First-principles data

According to ωB97M-V//ωB97X-D3(BJ), the gas-phase dissociative ionization e⁻ + Pt(CO)2(CNMe) → Pt(CO)2 + CNMe⁺ + 2 e⁻ (CNMe: methyl isocyanide) (remark: not checked against measurements) has a thermochemical onset at 0 K of 12.57 eV.

According to PBE0-D3(BJ)//ωB97X-D3(BJ), the gas-phase dissociative electron attachment e⁻ + HfCl(OMe)3 → HfCl(OMe)2 + OCH3⁻ (remark: not checked against measurements) has a thermochemical onset at 0 K of 3.58 eV.

At the r2SCAN-D4//ωB97X-D3(BJ) level, the gas-phase dissociative ionization e⁻ + SnMe3 → SnMe2⁺ + CH3 + 2 e⁻ (remark: not checked against measurements) shows a thermochemical onset at 0 K of 9.16 eV.

At the PBE0-D3(BJ)//ωB97X-D3(BJ) level, the gas-phase reaction e + GaFCl → GaCl + F⁺ + 2e (remark: not checked against measurements) shows a thermochemical onset at 0 K of 20.48 eV.

At the ωB97M-V//ωB97X-D3(BJ) level, the gas-phase dissociative electron attachment e⁻ + Ti(OiPr)2 → Ti(OiPr)⁻ + OiPr (remark: not checked against measurements) shows a thermochemical onset at 0 K of 4.17 eV.

At the B2GP-PLYP-D3(BJ)//ωB97X-D3(BJ) level, the gas-phase dissociative electron attachment e⁻ + Hf(MeCp)Me → HfMe + MeCp⁻ (remark: not checked against measurements) shows a thermochemical onset at 0 K of 2.77 eV.

At the ωB97M-V//ωB97X-D3(BJ) level, the gas-phase ion-pair formation e⁻ + CH2I → CH2⁺ + I⁻ + e⁻ (remark: not checked against measurements) shows a thermochemical onset at 0 K of 10.09 eV.

At the r2SCAN-D4//ωB97X-D3(BJ) level, the gas-phase dissociative electron attachment e⁻ + ZnMe(OMe) → Zn(OMe)⁻ + CH3 (remark: not checked against measurements) shows a thermochemical onset at 0 K of 1.40 eV.

According to r2SCAN-D4//ωB97X-D3(BJ), the gas-phase dissociative ionization e⁻ + CF3CH2CF3 → CF3CH2CF2⁺ + F + 2 e⁻ (parent molecule: 1,1,1,3,3,3-hexafluoropropane) has a thermochemical onset at 0 K of 13.52 eV.

According to r2SCAN-D4//ωB97X-D3(BJ), electron-impact ion-pair formation from gas-phase GeCl(NH2)2 yielding GeCl(NH2)⁺ and NH2⁻ (remark: not checked against measurements) has a thermochemical onset at 0 K of 10.31 eV.

According to PBE0-D3(BJ)//ωB97X-D3(BJ), the gas-phase dissociative ionization e⁻ + Rh(thd) → Rh⁺ + thd + 2 e⁻ (thd: 2,2,6,6-tetramethyl-3,5-heptanedionato) (remark: not checked against measurements; a ground state's spin is unsure; an atom's spin-orbit lowering may be too small) has a thermochemical onset at 0 K of 10.82 eV.

At the B2GP-PLYP-D3(BJ)//ωB97X-D3(BJ) level, the reaction SnCl3(OCH2CF3)(g) + e⁻ → SnCl3⁺(g) + OCH2CF3(g) + 2e⁻ (remark: not checked against measurements) shows a thermochemical onset at 0 K of 11.87 eV.

According to PBE0-D3(BJ)//ωB97X-D3(BJ), the gas-phase dissociative electron attachment e⁻ + SiH3(Me-amd) → SiH2(Me-amd)⁻ + H (Me-amd: N,N'-dimethylacetamidinato) (remark: not checked against measurements) has a thermochemical onset at 0 K of 2.23 eV.

According to CCSD(T)//ωB97X-D3(BJ), the gas-phase ion-pair formation e⁻ + MoCl(OH) → Mo(OH)⁺ + Cl⁻ + e⁻ (remark: not checked against measurements) has a thermochemical onset at 0 K of 8.29 eV.

According to r2SCAN-D4//ωB97X-D3(BJ), electron-impact dissociative attachment of RuO2F gas forming RuOF and O⁻ (remark: not checked against measurements; a ground state's spin is unsure) has a thermochemical onset at 0 K of 3.87 eV.

According to PBE0-D3(BJ)//ωB97X-D3(BJ), the gas-phase reaction e + SiH2FBr → SiH2F + Br⁺ + 2e (remark: not checked against measurements) has a thermochemical onset at 0 K of 15.81 eV.

According to ωB97M-V//ωB97X-D3(BJ), the gas-phase dissociative electron attachment e⁻ + SiH(OMe)3 → SiH(OMe)2 + OCH3⁻ (remark: not checked against measurements) has a thermochemical onset at 0 K of 3.75 eV.

According to CCSD(T)//ωB97X-D3(BJ), the gas-phase ion-pair formation e⁻ + BH2(vinyl) → BH(vinyl)⁺ + H⁻ + e⁻ (remark: not checked against measurements) has a thermochemical onset at 0 K of 10.66 eV.

According to B2GP-PLYP-D3(BJ)//ωB97X-D3(BJ), the gas-phase dissociative ionization e⁻ + guan → (CH3)2NC(N)NCH(CH3)2 + iPr⁺ + 2 e⁻ (parent molecule: the neutral radical of the N,N'-diisopropyl-2-dimethylamidoguanidinato ligand) (remark: not checked against measurements) has a thermochemical onset at 0 K of 10.36 eV.

According to B2GP-PLYP-D3(BJ)//ωB97X-D3(BJ), the gas-phase dissociative ionization e⁻ + BMeI2 → BI2 + CH3⁺ + 2 e⁻ (remark: not checked against measurements) has a thermochemical onset at 0 K of 14.07 eV.

According to ωB97M-V//ωB97X-D3(BJ), the gas-phase dissociative ionization e⁻ + VCl3(NCO) → VCl3 + NCO⁺ + 2 e⁻ (remark: not checked against measurements) has a thermochemical onset at 0 K of 14.65 eV.

At the ωB97M-V//ωB97X-D3(BJ) level, Cl atom loss on electron ionization of gaseous MoH2Cl2 leaving a rearranged MoH2Cl⁺ cation and 2 free electrons (remark: not checked against measurements) shows a thermochemical onset at 0 K of 11.98 eV.

At the PBE0-D3(BJ)//ωB97X-D3(BJ) level, the gas-phase reaction e + ReBr5 → ReBr4 + Br⁺ + 2e (remark: not checked against measurements) shows a thermochemical onset at 0 K of 13.87 eV.

At the PBE0-D3(BJ)//ωB97X-D3(BJ) level, the gas-phase dissociative ionization e⁻ + TiCpF3 → TiF3⁺ + Cp + 2 e⁻ (remark: not checked against measurements) shows a thermochemical onset at 0 K of 12.42 eV.